Computed values

When delta-Al3Ni2 (P-3m1) (at 4 GPa) is calculated with PBEsol, the phonon-limited resistivity at 300 K is 5 μΩ cm.